| Formula | Space group | Method | Result |
|---|---|---|---|
| MgNb2Pd9 | P4/mmm | DFT (r2SCAN) | ħω_p (intraband, unscreened) 2.15 eV; smallest principal Drude plasma energy ħω_p 1.60 eV; lowest plasmon frequency 8.86 eV; solar absorptance of an opaque sample 38 %; daylight transmittance of a 10 nm film 11 %; hyperbolic window width 0.00 eV |
| La7Bi | Fm-3m, cubic | DFT (r2SCAN) | elastic stiffness C11 51.3 GPa; elastic stiffness C12 22.3 GPa; elastic stiffness C44 24.2 GPa |
| Y5Zn2Te2 | Cmce, orthorhombic | r²SCAN+rVV10 | slope of ln(magnetic moment) vs. ln(volume) 0.45; inverse volume compressibility 62.3 GPa |
| Sr3CaMn2O8 | P4mm, tetragonal | hybrid DFT (HSE06) | calculated band-gap energy 2.4 eV |
| CrFeNi6 | P4/mmm, tetragonal | DFT (r2SCAN) | shear modulus 99.8 GPa; Young's modulus 256 GPa; Poisson coefficient 0.28; calculated density 8.70 g/cm³; inverse volume compressibility 195 GPa; universal anisotropy factor AU 1.3 |
| BaNi2In | R-3m, rhombohedral | DFT (r2SCAN) | density of electronic states at εF 0.59 per eV per atom |
| SnGeO3 | R-3, rhombohedral | r²SCAN+rVV10 shifted to the HSE06 gap | static refractive index n(0) 2.08; electronic dielectric constant 4.32; n at 589 nm 2.17; Δn(λ → ∞) 0.081; birefringence at a wavelength of 589 nm 0.103; Abbe number Vd 16 |
| SrPd3Al2 | Cmcm | DFT (r2SCAN) | absorption cross section per unit volume of a small sphere in water from 400 to 700 nm 27 μm²/μm³; absorption cross section per unit volume of a small sphere in water from 700 to 1350 nm 3.9 μm²/μm³ |
| BiCuTeO6 | P42nm | r²SCAN+U | average Bi Bader charge 2.33 e; average Cu Bader charge 1.33 e; average Te Bader charge 3.37 e; average O Bader charge -1.17 e |
| Cs3RbK4Br8 | R-3m, rhombohedral | r²SCAN+rVV10 | per-atom electron population of the occupied Br(4p) states 5.8; normalized first moment of the occupied Br 4p projected density of states about the VBM -0.42 eV |
| C15 NbCr2 | - | DFT (r2SCAN) | average Nb Bader charge 0.79 e; average Cr Bader charge -0.40 e |
| orthorhombic CaBr2 | - | hybrid DFT (HSE06) | calculated Eg^dir 5.93 eV; calculated SOC-corrected band gap 5.76 eV; calculated minimum vertical band gap in the presence of SOC 5.76 eV |
| Y6C3OS2 | C2/m, monoclinic | DFT (r2SCAN) | imaginary part of the interband dielectric function at 3 eV 5.3; imaginary part of the interband dielectric function at 5 eV 6.4 |
| H2SI2 | P2_1/c, monoclinic | r²SCAN+rVV10 | minimum H–S interatomic distance 1.35 angstrom; minimum H–I interatomic distance 2.71 angstrom; minimum S–I interatomic distance 2.81 angstrom |
| CoNi9Ga2 | P4/mmm, tetragonal | DFT (r2SCAN) | reflectivity (450 nm) 64 %; reflectivity (550 nm) 67 %; reflectivity (633 nm) 68 %; reflectivity (650 nm) 69 % |
| Ba5(BO3)3Br | C2221 | DFT (r2SCAN) | elastic stiffness C44 21.2 GPa; elastic stiffness C55 18.4 GPa; elastic stiffness C66 17.6 GPa |
| Nb8Fe2PdSb4 | I-42m, tetragonal | DFT (r2SCAN) | abs(m_spin) on Fe (SOC) 2.46 μ_B |
| La6Sb2As3Te | C2/m, monoclinic | r²SCAN+rVV10 | enthalpy of formation -1.8 eV atom⁻¹ |
| Se2Cl2 | P2_1/c, monoclinic | r²SCAN+rVV10 | first-neighbor distance r(Se–Se) 2.22 angstrom; minimum Se–Cl interatomic distance 2.25 angstrom |
| Pd4Cu3Bi | P4/mmm, tetragonal | DFT (r2SCAN) | Pd 4d PDOS at EF (states/eV/Pd atom) 0.28; Cu 3d PDOS at EF (states/eV/Cu atom) 0.12; Bi 6s PDOS at EF (states/eV/Bi atom) 0.11; Bi 6p PDOS at EF (states/eV/Bi atom) 0.51 |
| Cs2AgAlAs2 | Ibam, orthorhombic | r²SCAN+rVV10 shifted to the HSE06 gap | static refractive index n(0) 2.82; electronic dielectric constant 7.94; n at 589 nm 3.37; Δn(λ → ∞) 0.233; birefringence at a wavelength of 589 nm 0.524; direct absorption edge (α = 1 μm⁻¹) 2.01 eV |
| Ba2Sr6MnTi7O22 | Cmm2, orthorhombic | r²SCAN+U | effective hole mass parallel to a 22 m_e; hole effective mass along [010] 24 m_e |
| BaSrRhZn | R3m, rhombohedral | r²SCAN+rVV10 | average QTAIM atomic volume of Ba 40.5 Å3; average QTAIM atomic volume of Sr 40.2 Å3; average QTAIM atomic volume of Rh 32.9 Å3; average QTAIM atomic volume of Zn 21.9 Å3 |
| TlScPuBr6 | P-31c, trigonal | r²SCAN+U | per-atom electron population of the occupied Tl(6s) states 2.0; normalized first moment of the occupied Tl 6s projected density of states about the VBM -6.45 eV; per-atom electron population of the occupied Tl(6p) states 0.7; per-atom electron population of the occupied Sc(3d) states 1.5; per-atom electron population of the occupied Pu(6d) states 1.3; per-atom electron population of the occupied Pu(5f) states 5.8 |
| CmSiS3 | P2_1/c, monoclinic | r²SCAN shifted to the HSE06 gap | refractive index (589 nm, 47° from c) 2.56; RI at 589 nm (vibration direction 13° from a) 2.58; refractive index at 589 nm for light polarized along b 2.58 |
| Ti2NiP5 | Pnma, orthorhombic | DFT (r2SCAN) | per-atom electron population of the occupied Ti(3d) states 3.0; barycentre of the filled part of the Ti 3d band referenced to the Fermi energy -2.48 eV; per-atom electron population of the occupied Ni(3d) states 8.8; barycentre of the filled part of the Ni 3d band referenced to the Fermi energy -2.75 eV; per-atom electron population of the occupied P(3p) states 3.6; barycentre of the filled part of the P 3p band referenced to the Fermi energy -4.35 eV |
| LiNbFeSi | F-43m | r²SCAN shifted to the HSE06 gap | static refractive index n(0) 4.56; electronic dielectric constant 20.8; n at 589 nm 6.32; direct absorption edge (α = 1 μm⁻¹) 1.93 eV; calculated absorption edge offset above Eg 0.86 eV; direct absorption edge (α = 10 μm⁻¹) 2.29 eV |
| Y2AgSn3 | Fmmm, orthorhombic | DFT (r2SCAN) | principal component of the electric field gradient at the silver site -2.45 ×10²¹ V/m²; ηQ(Ag) 0.84 |
| La2Pd3PtSn4 | P-4m2, tetragonal | DFT (r2SCAN) | λ_dip (reflectance) 460 nm; R at the reflectance dip 32 % |
| Na4Au2AsP | Amm2 | DFT (r2SCAN) | per-atom electron population of the occupied Au(5d) states 9.7; normalized first moment of the occupied Au 5d projected density of states about the VBM -4.28 eV; per-atom electron population of the occupied As(4s) states 1.7; normalized first moment of the occupied As 4s projected density of states about the VBM -10.28 eV; per-atom electron population of the occupied As(4p) states 4.4; normalized first moment of the occupied As 4p projected density of states about the VBM -1.91 eV |
| Tb2Co2Al | Immm | DFT (r2SCAN) | maximum sphere-projected spin moment ms without 4f moments 1.19 μ_B |
| ThPa2O7 | R-3m | DFT (r2SCAN) | enthalpy of formation -3.9 eV atom⁻¹ |